DFT results

With DFT-r2SCAN, we obtain for CaCuGe2O6 (C2/c) a formation energy of -1.93 eV/atom.
Calculations on tetragonal BeMnCl$_{4}$ (I$\bar{4}$2m) with r2SCAN+U yield a net magnetic moment of 0.00 μB/atom.
With DFT-PBE, we obtain for wurtzite MgS a density of 2.03 g/cm³ and a cohesive energy of 3.72 eV/atom. In the lab, MgS (Fm-3m) shows a density of 2.7 g/cm³ and a cohesive energy of 185 kcal/mol (298 K).
Calculations on tetragonal CsRbNi$_{2}$F$_{6}$ (P4/mmm) with r2SCAN+U yield a largest atomic moment of 1.76 μB, a magnetisation of 0.00 T and a lead of parallel spins over the best other order of -56 meV per magnetic atom.
Calculations on tetragonal PdAu$_{2}$Cd$_{2}$ (I4/mmm) with DFT-r2SCAN yield a volume of 17.8 Å³/atom.
Calculations on cubic ScTaFe$_{2}$ (Fm$\bar{3}$m) with DFT-HSE06 yield a calculated band gap of 0.00 eV.
Calculations on cubic Lu$_{2}$PdAl (Fm$\bar{3}$m) with DFT-r2SCAN yield a density of 9.53 g/cm³, an energy above competing phases of 66 meV/atom, a cohesive energy of 4.72 eV/atom and a states at Fermi level of 0.56 per eV per atom.
With DFT-r2SCAN, we obtain for triclinic In$_{2}$O(PO$_{4}$) (P$\bar{1}$) a net magnetic moment of 0.00 μB/atom.